| Formula | Space group | System | Method | Remark | Result |
|---|---|---|---|---|---|
| amorphous InGaZnO4 with 3.4 S-for-O substitutions per nm² on its originally clean surface | - | surface area of 1.16 nm² per cell | r2SCAN+rVV10 | one patch of a glass that a learned potential made | mean QTAIM (Bader) atomic charge in the starting surface, surface In subsequently bonded to 2 added S 1.84 e; mean net atomic charge (Bader) after modification, surface In with 2 added S neighbours 1.51 e; initial mean bond distance to back-bonded O neighbours, intact bonds, for surface In that takes up 2 added S 2.184 Å; d_bb(In–O), mean over intact back bonds, after modification, surface In bonded to 2 added S 2.185 Å |
| Al(CH3)3Br adsorbed on Mo(321) | - | - | optB88-vdW//rev-vdW-DF2 | the same calculation in rev-vdW-DF2 missed its lab check; some starts fell apart, so it may be short-lived | energy of formation from Al(s), HBr(g), CH4(g) and H2(g) -1.82 eV |
| CHCHCHCHC(CH)O* → CHCHCHCHC(C)O* + H* on Ir(211) | - | - | harmonic transition-state theory on RPBE//rev-vdW-DF2 | - | log10 of the forward rate constant in s⁻¹ at 200 °C 3.8; log10 of the forward rate constant in s⁻¹ at 300 °C 5.5; log10 of the forward rate constant in s⁻¹ at 400 °C 6.7; log10 of the reverse rate constant in s⁻¹ at 300 °C, per site at unit coverages 0.5 |
| wurtzite Al0.67Sc0.33N co-doped with Hf on 2.08% of cation sites and C on 2.08% of anion sites | - | stress-free, Al31Sc16HfCN47 SQS supercell, one configuration | LDA | the same calculation in r2SCAN+rVV10 missed its lab check | k_t² 30.0 % |
| asymmetrical tilt grain boundary Σ3 (55-4)/(-1-18), rotation axis [1-10], in fcc Cu | - | - | LAK + Landauer transport | the same calculation in r2SCAN missed its lab check | RA product 0.121 fΩ m²; mean electron reflection probability 11.9 %; ballistic Landauer conductance per unit area 0.9841 ×10¹⁵ S/m² |
| initially bare Ni(110), after adsorbing 11.8 H per nm² | - | reaction H(g) → H(surface), 0.68 nm² cell | RPBE//r2SCAN+rVV10 | r2SCAN+rVV10 missed its lab check; its electronic state is in doubt | average ΔE of reaction over the coverage range from zero to the present coverage -2.54 eV |
| rutile GeO2 | - | C interstitial migration, path: the lowest for long-range travel, charge +2 | PBEsol | not checked against measurements | lowest principal component of the activation elastic dipole tensor, transition state minus the orientation average of the ground state (positive if the crystal expands) -2.8 eV; intermediate principal value of the saddle-point elastic dipole tensor relative to the orientation-averaged ground state (positive = expansive) -0.9 eV; largest eigenvalue of ΔP_ij = P_ij(saddle) − ⟨P_ij(ground state)⟩ averaged over orientations (positive for lattice expansion) 12.5 eV |
| TiN | Fm-3m | vacancy-assisted Mn migration, N sublattice, paired with V_N, rich limits at the elemental references or the onset of spontaneous vacancy formation, other compounds not considered | PBEsol on r2SCAN geometries | the same calculation in r2SCAN missed its lab check; diffusion in real samples may be far faster | Q with thermal equilibrium vacancies (Ti-rich limit) 2.22 eV; Q with thermal equilibrium vacancies (N-rich limit) 4.76 eV |